PBEsol predicts that a (110)-oriented tetragonal Fe4Pt surface [I4/m] (9.2 Å thick layer) has a density of states within about 0.2 eV of the Fermi energy of 0.975 states/eV per atom, a spin polarization near the Fermi level of -53.72 % and a largest atomic spin magnetic moment of 2.966 μ_B.
HSE06 gives orthorhombic ZrIrCu [Cmcm] a density of states within about 0.2 eV of the Fermi energy of 0.474 states/eV per atom.
PBEsol predicts that Fe4CoGa2 [R-3m] has a density of states within about 0.2 eV of the Fermi energy of 0.804 states/eV per atom, a spin polarization near the Fermi level of -19.55 %, a polycrystalline shear modulus in the Voigt-Reuss-Hill approximation of 84.03 GPa, a polycrystalline Young's modulus (Hill) of 216.1 GPa, a c11 of 311.9 GPa and a c12 of 94.16 GPa.
vdW-DF3-opt1 predicts that a (100)-oriented tetragonal BaZrIr surface [P4/nmm] (14.0 Å thick layer) has a density of states within about 0.2 eV of the Fermi energy of 1.116 states/eV per atom.
HSE06 gives a thin (10-10)-oriented layer of Hf2AlB6 (~9 Å slab cut parallel to {11-20} of the hexagonal parent structure, with Zr occupying the outermost Hf sites) (remark: doubtful) a density of states within about 0.2 eV of the Fermi energy of 0.264 states/eV per atom.
HSE06 gives a (110)-oriented cubic LiNi2Si surface [Fm-3m] (3.9 Å thick layer) a density of states within about 0.2 eV of the Fermi energy of 0.244 states/eV per atom.
optPBE-vdW gives a thin (100)-oriented layer of MoFePtNi (ca. 7 Å thick, outermost iron exchanged for manganese) (remark: doubtful) a density of states within about 0.2 eV of the Fermi energy of 1.000 states/eV per atom, a spin polarization near the Fermi level of -14.47 % and a largest atomic spin magnetic moment of 3.615 μ_B.
r²SCAN+SOC predicts that a (110)-oriented tetragonal Nb4N5 surface [I4/m] (14.5 Å thick layer) has a density of states within about 0.2 eV of the Fermi energy of 0.178 states/eV per atom.
rVV10 predicts that a thin (110)-oriented layer of NbPt4Pd2 (thickness: approx. 11 Å, indexing: ordered cell) has a density of states within about 0.2 eV of the Fermi energy of 0.732 states/eV per atom.
SOGGA predicts that tetragonal Y5PtSe4 [I4/mmm] (remark: doubtful) has a density of states within about 0.2 eV of the Fermi energy of 0.485 states/eV per atom.
r²SCAN+SOC predicts that a (10-10)-oriented hexagonal Sc3Rh2In3 surface [P-62m] (6.4 Å thick layer) has a density of states within about 0.2 eV of the Fermi energy of 0.818 states/eV per atom.
r2SCAN gives a (001)-oriented monoclinic CaPtGe surface [P21/c] (3.5 Å thick layer) a density of states within about 0.2 eV of the Fermi energy of 0.311 states/eV per atom.
PBEsol+SOC gives a (010)-oriented orthorhombic PrIrGe surface [Pnma] (4.4 Å thick layer) a density of states within about 0.2 eV of the Fermi energy of 2.573 states/eV per atom, a largest atomic spin magnetic moment of 2.031 μ_B and a maximum magnitude of the site-projected orbital moment of 1.490 μ_B.
r2SCAN gives the (001) surface of LaZr2Sn [Cmcm] (6.6 Å film) a density of states within about 0.2 eV of the Fermi energy of 1.274 states/eV per atom.
r2SCAN predicts that the (100) surface of V7Cr [I4/mmm] (10.4 Å film) has a density of states within about 0.2 eV of the Fermi energy of 1.473 states/eV per atom.
HSE06 gives a (10-10) film of La3RuIn (about 13 Å thick (on the ordered crystal's own axes), with Y for the outermost La) a density of states within about 0.2 eV of the Fermi energy of 0.540 states/eV per atom.
HSE06 predicts that a (110)-oriented monoclinic Ti2TaNb8 surface [C2/m] (8.6 Å thick layer) has a density of states within about 0.2 eV of the Fermi energy of 0.953 states/eV per atom.
SCAN+rVV10 gives rhombohedral CsEuS2 [R-3m] a density of states within about 0.2 eV of the Fermi energy of 0.671 states/eV per atom, a Fermi-surface average of v_F of 1.502 10⁵ m/s, a spin polarization near the Fermi level of 99.99 % and a largest atomic spin magnetic moment of 6.259 μ_B.
PBEsol gives Rh4CuAl5 [P4/mmm] a density of states within about 0.2 eV of the Fermi energy of 0.240 states/eV per atom, a polycrystalline shear modulus in the Voigt-Reuss-Hill approximation of 101.8 GPa, a polycrystalline Young's modulus (Hill) of 259.6 GPa, a c11 of 319.0 GPa, a c12 of 128.7 GPa and a c13 of 139.3 GPa.
HSE06 gives a (010)-oriented orthorhombic TaCo surface [Cmcm] (8.3 Å thick layer) a density of states within about 0.2 eV of the Fermi energy of 0.444 states/eV per atom.
r2SCAN gives a (10-10)-oriented trigonal Ta2Mo2CN surface [P-3m1] (13.4 Å thick layer) a density of states within about 0.2 eV of the Fermi energy of 0.655 states/eV per atom.
PBEsol gives Y3AgZn2 [P4/mmm] a density of states within about 0.2 eV of the Fermi energy of 0.948 states/eV per atom, a polycrystalline shear modulus in the Voigt-Reuss-Hill approximation of 33.66 GPa, a polycrystalline Young's modulus (Hill) of 86.88 GPa, a c11 of 99.50 GPa, a c12 of 56.51 GPa and a c13 of 52.51 GPa.
r2SCAN gives TaRu [Cmmm] a density of states within about 0.2 eV of the Fermi energy of 0.796 states/eV per atom and a Fermi-surface average of v_F of 4.694 10⁵ m/s.
SOGGA gives a (100)-oriented tetragonal HfPtPdCu surface [I-4m2] (9.9 Å thick layer) a density of states within about 0.2 eV of the Fermi energy of 0.679 states/eV per atom.
LDA gives a (11-20)-oriented hexagonal ZrIrAs surface [P-6m2] (10.8 Å thick layer) a density of states within about 0.2 eV of the Fermi energy of 0.471 states/eV per atom.
r²SCAN+D3(BJ)-ATM gives TiMo2RuN4 [P-3m1] a density of states within about 0.2 eV of the Fermi energy of 0.649 states/eV per atom.
PBEsol gives the (001) surface of ScZrGe [P4/nmm] (15.0 Å film) a density of states within about 0.2 eV of the Fermi energy of 0.720 states/eV per atom.
r2SCAN gives a (010)-oriented monoclinic SrLaGa2 surface [P21/m] (6.5 Å thick layer) a density of states within about 0.2 eV of the Fermi energy of 0.784 states/eV per atom.
optPBE-vdW gives the (010) surface of LaN2 [C2/c] (8.2 Å film) a density of states within about 0.2 eV of the Fermi energy of 0.616 states/eV per atom.
PBEsol+SOC predicts that an isolated sheet of monoclinic MnSnSe4 [C2/m] (N = 2 layers) has a density of states within about 0.2 eV of the Fermi energy of 0.286 states/eV per atom, a largest atomic spin magnetic moment of 3.024 μ_B and a maximum magnitude of the site-projected orbital moment of 0.036 μ_B.
TM gives a (110)-oriented cubic TiFe2Al surface [Fm-3m] (8.1 Å thick layer) (remark: doubtful) a density of states within about 0.2 eV of the Fermi energy of 0.785 states/eV per atom, a spin polarization near the Fermi level of -43.18 % and a largest atomic spin magnetic moment of 1.864 μ_B.
HSE06 predicts that trigonal Au7Ag2 [P-31m] has a density of states within about 0.2 eV of the Fermi energy of 0.221 states/eV per atom.